{"compound": "α-cristobalite SiO2(101) slab terminated with Cl at an areal density of 4.9 nm⁻²", "system": "etch step (*O)3SiCl + HF(g) + NH3(g) → (*O)2SiClF + *OH + NH3(g) (HF breaking the Si-O back bond, with NH3 as the proton's relay), A_cell = 1.63 nm²", "method": "r2SCAN+rVV10", "ZPE correction to the activation energy from the adsorbed state [eV]": -0.03, "transition-state ZPVE relative to that of the separated reactants [eV]": 0.13, "zero-point contribution to the pre-reaction co-adsorption energy of the two molecules [eV]": 0.16, "zero-point correction ΔE_ZPE to the energy of reaction from isolated reactants to isolated products [eV]": 0.11}
{"compound": "mono-H-terminated Ge(111), one H per top-layer Ge", "system": "etch step (*Ge)GeCl3 + H(g) → *Ge• + GeHCl3(g) (H• breaking the last Ge-Ge back bond), 1.25 nm² slab cell", "method": "r2SCAN+rVV10", "remark": "its electronic state is in doubt", "zero-point correction to the activation barrier from the adsorbed state [eV]": 0.03, "difference in zero-point vibrational energy between the transition state and the separated reactants [eV]": 0.05, "reaction ZPE change, ΔZPE_rxn (separated products minus separated reactants) [eV]": 0.19}
{"compound": "(0001) surface of β-Si3N4 covered with NH2 (6.0 nm⁻²) and NH (6.0 nm⁻²)", "system": "reaction N-SiH(NH2)(NMe2)* + NH3 → N-SiH(NH2)2* + HNMe2 (co-reactant's ligand exchange; following N-H* + SiH(NMe2)3 → N-SiH(NMe2)2* + HNMe2 and then N-SiH(NMe2)2* + NH3 → N-SiH(NH2)(NMe2)* + HNMe2; the grafted Si is bonded to one NH of the surface), A_cell = 1.50 nm²", "method": "r2SCAN+rVV10", "zero-point energy correction to the activation barrier from the adsorbed state [eV]": -0.06, "vibrational zero-point contribution to the saddle-point energy relative to the reactants at infinite separation [eV]": 0.01, "ZPE(adsorbed pre-reaction complex) − ZPE(separated reactants) [eV]": 0.06, "ΔZPVE from isolated reactants to isolated products [eV]": 0.04}